First-principles data

We ran r²SCAN on Ba2BiHfO6 [Fm-3m] and found that its rms group velocity of electrons at the Fermi energy is 4.38 10⁵ m/s, its a-axis plasma frequency is 2.69 eV, its Drude plasma frequency for E ∥ b is 2.69 eV and its plasma frequency ω_p along c is 2.69 eV.

We ran r²SCAN on Hf2Mn3Co [P4_332] and found that its maximum on-site magnetic moment is 3.11 μB, its magnetisation μ_0M is 1.03 T, its absolute DOS spin polarization at E_F is 20 % and its FM stabilisation energy against the most favourable competing order is 10 meV per magnetic atom.

We ran r²SCAN on Hf3Ta2C5 [Immm] and found that its bulk modulus is 284 GPa.

We ran r²SCAN on Co4Be16Al3 [P-43m] and found that its magnetic moment per atom is 0.0 Bohr magnetons per atom.